Calculated properties

KScZr2O6 (space group Imm2) / AM05 / electron band mass: 1.53 m0
K2CdBr2Cl2 (space group C2/m) / r²SCAN / electron band mass: 0.41 m0
Rb2Cu2TeSe (space group Amm2) / PBEsol / electron band mass: 0.32 m0
BeZnTe2 (space group P3m1) / PBEsol / electron band mass: 0.34 m0